PBEsol gives an ultrathin sheet of Fe1 Se1 (-2% biaxial strain in its plane) (remark: doubtful) a frequency of the lowest Γ-point optical mode (negative values denote imaginary frequencies) of 147.9 cm^-1.
PET-OMat-S (machine-learned potential) predicts that Cd2Co3Ni3C2 (P-4m2) has a frequency of the lowest Γ-point optical mode (negative values denote imaginary frequencies) of 91.24 cm^-1.
Tersoff (force field) predicts that SiGe (P3m1) (-1% uniaxial strain along [0001]) has a frequency of the lowest Γ-point optical mode (negative values denote imaginary frequencies) of 102.5 cm^-1.
r2SCAN predicts that In3GaSbP3 (R3m) (-1.5% biaxial strain in the (0001) plane) has a frequency of the lowest Γ-point optical mode (negative values denote imaginary frequencies) of 57.15 cm^-1.
PET-MAD-S 1.6 (machine-learned potential) predicts that Cu1 Ga1 S1 Te1 (No. 160) (+2% uniaxial strain along [0001], other dimensions held) has a frequency of the lowest Γ-point optical mode (negative values denote imaginary frequencies) of 55.69 cm^-1.
EAM (force field) gives Co2 Fe3 Ti1 (No. 65) a frequency of the lowest Γ-point optical mode (negative values denote imaginary frequencies) of 73.49 cm^-1.
PBEsol predicts that spinel CdRh2O4 (on the lattice of ZnRh2O4) has a frequency of the lowest Γ-point optical mode (negative values denote imaginary frequencies) of 131.8 cm^-1 and a birefringence Δn (n_e − n_o) of 0.000.
LDA gives ordered In0.5Ga0.5P0.5As0.5 (No. 160) a frequency of the lowest Γ-point optical mode (negative values denote imaginary frequencies) of 54.33 cm^-1.
SevenNet-0 (machine-learned potential) gives B1 In1 P2 (No. 115) (+1% biaxial strain in the (001) plane) a frequency of the lowest Γ-point optical mode (negative values denote imaginary frequencies) of 134.7 cm^-1.
r2SCAN predicts that Ga2 In1 Sb3 (No. 119) (+1.2% biaxial strain in the (100) plane) has a frequency of the lowest Γ-point optical mode (negative values denote imaginary frequencies) of 44.19 cm^-1.
PW91 predicts that cubic BaF2 (No. 225) (-3% biaxial strain in the (110) plane, other dimensions held) has a frequency of the lowest Γ-point optical mode (negative values denote imaginary frequencies) of 194.1 cm^-1.
SevenNet-0 (machine-learned potential) predicts that B4 Th1 V1 (No. 65) has a frequency of the lowest Γ-point optical mode (negative values denote imaginary frequencies) of 80.49 cm^-1.
PBE gives C6 Ge1 Si5 (No. 156) a frequency of the lowest Γ-point optical mode (negative values denote imaginary frequencies) of 120.4 cm^-1, an average high-frequency dielectric constant of 7.251, an orientationally averaged refractive index in the long-wavelength limit of 2.693 and a birefringence Δn (n_e − n_o) of 0.052.
PBE+D4 predicts that c-BN (-1.5% uniaxial strain along [111]) has a frequency of the lowest Γ-point optical mode (negative values denote imaginary frequencies) of 1049 cm^-1.
PBE predicts that cubic SrF2 (No. 225) (remark: doubtful) has a frequency of the lowest Γ-point optical mode (negative values denote imaginary frequencies) of 202.5 cm^-1.
PET-MAD-S 1.6 (machine-learned potential) gives cadmoselite (CdSe) a frequency of the lowest Γ-point optical mode (negative values denote imaginary frequencies) of 38.93 cm^-1.